a mean-field microkinetic model on RPBE//rev-vdW-DF2 (worse than guessing on published processes) gives the Ir(C2H4)2(acac)/B2H6 thermal ALD process for Ir on Ir(100) (doses: 10 Pa for 2 s then 100 Pa for 10 s, with 5 s purges, acac: acetylacetonate) (remark: this model missed its lab check; the precursor already loosens a ligand as it lands; the model has no sink for the precursor's carbon, so any that stays limits growth; saturation is unsure, as dense layers rebuild the surface; no growth of Ir, with solid B favoured; that may be false, as this functional puts deposition too far uphill) a net Ir growth per cycle at 100 °C of 0.00 atoms/nm², a net Ir growth per cycle at 200 °C of 0.00 atoms/nm², a net Ir growth per cycle at 300 °C of 0.00 atoms/nm² and a net Ir growth per cycle at 400 °C of 0.00 atoms/nm².